Simulation summary

F/a-HfO₂ at 6.7 F atoms nm⁻², Hf atom (bonded to 4 Cl, and to 2 F of the surface) of intact adsorbed HfCl4, coverage 0.84 per nm² by r²SCAN+rVV10 (remark: one small patch, and a learned potential made the glass; the surface is metastable, as it has a lower form; a bond of the surface opens) => minimum Hf–Cl bond length 2.32 angstrom, longest Hf–Cl bond length 2.55 angstrom, shortest adsorbate–surface Hf–F distance 2.15 angstrom, longest Hf–F(surf) bond length 2.17 angstrom, vertical distance above the highest heavy atom of the adsorbate-free surface 0.0 angstrom
Si(111), with one OH on each top Si atom, Hf atom (bonded to 4 Cl, and to 2 O of the surface) of intact adsorbed HfCl4, coverage 0.87 per nm² by r²SCAN+rVV10 (remark: an idealized termination) => minimum Hf–Cl bond length 2.32 angstrom, longest Hf–Cl bond length 2.49 angstrom, shortest adsorbate–surface Hf–O distance 2.20 angstrom, longest Hf–O(surf) bond length 2.32 angstrom, vertical distance above the highest heavy atom of the adsorbate-free surface 1.6 angstrom